Simulation summary

When Y₆GaP₂S₃ (#12) is calculated with DFT-r2SCAN, the yttrium 4d density of states at the Fermi energy per eV per yttrium atom is 0.37, the gallium 4s density of states at the Fermi energy per eV per gallium atom is 0.003, the gallium 4p density of states at the Fermi energy per eV per gallium atom is 0.36, the phosphorus 3p density of states at the Fermi energy per eV per phosphorus atom is 0.064 and the sulfur 3p density of states at the Fermi energy per eV per sulfur atom is 0.052.
We ran DFT-r2SCAN on PaCo₅P₂ (protactinium cobalt phosphide) (#71) and found that its local magnetic moment on Pa is -0.19 μ_B.
We ran DFT-r2SCAN on CoZn3 (P63/mmc) (remark: With all its spins parallel, the crystal lies 67 meV per spin above this order in r2SCAN, which is far more than in the model. So its spins don't follow the model, and none of these values can be relied on) and found that its mean Co spin magnetic moment including the spin polarization it induces is 1.36 μ_B.
We ran DFT-r2SCAN on Mg₂FeRuP₂ (magnesium iron ruthenium phosphide) (#72) and found that its plasma energy ħω_p is 2.24 eV, its Fermi velocity vF (rms) is 2.40 ×10⁵ m/s, its figure of merit ρ0λ is 26.0 ×10⁻¹⁶ Ω m², its smallest principal plasma frequency is 1.29 eV, its max. plasma freq. is 2.79 eV and its product of resistivity and electron mean free path along the most favourable axis is 18.1 ×10⁻¹⁶ Ω m².
When La₄FeOS₆ (#186) is calculated with DFT-r2SCAN, the O 2p orbital occupancy per atom is 4.7, the normalized first moment of the occupied O 2p projected density of states about the VBM is -3.93 eV, the S 3p orbital occupancy per atom is 4.7 and the normalized first moment of the occupied S 3p projected density of states about the VBM is -2.55 eV.
When HoRu₃B₂ (holmium ruthenium boride) (#191) is calculated with DFT-r2SCAN, the ε2^inter(3 eV) is 15 and the ε2^inter(5 eV) is 8.1.
When intermetallic MoCrMn (#74) is calculated with DFT-r2SCAN, the real part of the dielectric function at 633 nm is 5.6 and the imaginary permittivity ε″ at 633 nm is 37.
When HfNbCN (#160) is calculated with DFT-r2SCAN, the unscreened plasma energy of the conduction electrons is 6.43 eV, the smallest principal Drude plasma energy ħω_p is 4.88 eV, the energy of the lowest-lying plasmon is 18.64 eV, the LSPR quality factor −ε′/ε″ (λ = 633 nm) is 0.85, the percentage of solar radiation absorbed by an opaque slab is 35 % and the daylight transmission at 10 nm thickness is 44 %.
When Ba₂CaUO₆ (barium calcium uranium oxide) (#14) is calculated with r2SCAN with spin–orbit coupling, the energy separation of the spin-split valence bands is 0.00 meV, the α (VB spin splitting) is 0.00 eV Å, the spin splitting ΔCB is 0.00 meV and the conduction-band spin-splitting coefficient α is 0.00 eV Å.
We ran r2SCAN+U on NiSeO₂ (#1) and found that its energy offset ΔE to the next same-spin valence band is 0.47 eV.
When CsPb(CO3)2 (C2/c) is calculated with DFT-r2SCAN, the electric field gradient (EFG) Vzz at cesium nuclei is 7.78 ×10²¹ V/m², the ηQ(Cs) is 0.26, the Cs quadrupolar coupling constant CQ (absolute value) is 0.645 MHz, the highest zero-field quadrupole resonance frequency of the Cs nuclei is 0.137 MHz, the electric field gradient (EFG) Vzz at lead nuclei is -6.62 ×10²¹ V/m² and the ηQ(Pb) is 0.32.
When CuMn₃Cr₂(PO₄)₆ (#1) is calculated with r2SCAN+U, the mean net atomic charge of Cu from Bader analysis is 1.41 e, the mean net atomic charge of Mn from Bader analysis is 2.01 e, the mean net atomic charge of Cr from Bader analysis is 2.00 e, the mean net atomic charge of P from Bader analysis is 3.89 e and the mean net atomic charge of O from Bader analysis is -1.45 e.